Computed values

At the r²SCAN level, the F–S complex (F_{N}–S_{N}) in GaN (charge-state-specific ground-state geometry) (remark: the pair may not be bound; not checked against measurements) shows a relaxation volume of the defect with charge +3, electron chemical potential at the VBM of 21.1 Å^3, a charge-state +3 relaxation volume, Fermi level pinned to the conduction band edge of 38.3 Å^3, a biaxial strain coefficient of the formation energy ((001) plane, tensile strain positive) in charge state +3, Fermi energy at the valence-band maximum of -504 meV/%, a dE_f/dε for uniaxial stress ∥ [100] (ε > 0 in tension, q = +3, EF = E_VBM, min. over orientations) of -172 meV/% and a strain coefficient of the formation energy (tension positive) for uniaxial loading along [100] with free lateral relaxation, most positive over orientations, charge +3, Fermi level at EV of -169 meV/%.
According to HSE06, the N–vacancy complex (N_{C}–V_{Si}) in 3C-SiC in F-43m, no. 216 (charge-state-specific ground-state geometry) (remark: the spin is unsure; not checked against measurements) has a relaxation volume of the defect with charge +1, electron chemical potential at the VBM of 0.7 Å^3, a charge-state +1 relaxation volume, Fermi level pinned to the conduction band edge of 0.3 Å^3, a minimum dE_f/dε over defect orientations for biaxial tensile strain in the (001) plane, q = +1, EF at the VBM of -18 meV/%, a maximum dE_f/dε over defect orientations for biaxial tensile strain in the (001) plane, q = +1, EF at the VBM of -6 meV/%, a dE_f/dε for uniaxial stress ∥ [110] (ε > 0 in tension, q = +1, EF = E_VBM, min. over orientations) of -47 meV/% and a strain coefficient of the formation energy (tension positive) for uniaxial loading along [110] with free lateral relaxation, most positive over orientations, charge +1, Fermi level at EV of 28 meV/%.
According to DD-r2SCAN, Rh in an interstitial position (Rh_{i}) in GaAs (charge-state-specific ground-state geometry) has a relaxation volume ΔV_rel of the 0 charge state of 10.0 Å^3, a minimum dE_f/dε over defect orientations for biaxial tensile strain in the (001) plane, charge state 0 of -85 meV/%, an upper bound over defect orientations of the formation energy change per unit tensile biaxial strain in the (001) plane, defect charge 0 of 8 meV/%, a strain derivative of the defect formation energy for uniaxial stress along [110] (tensile strain positive), charge state 0, minimum over defect orientations of -42 meV/% and a rate of change of the formation energy with uniaxial-stress tensile strain along [110], q = 0, highest value over orientations of 16 meV/%.
At the RPBE level, a Re substitutional (Re_{Co}) in fcc Co (remark: this method missed its lab check) shows a relaxation volume ΔV_rel of 4.0 Å^3, a dE_f/dε for biaxial strain in the (111) plane, tension positive of -68 meV/% and a strain derivative of the defect formation energy under uniaxial tension along [100] of -13 meV/%.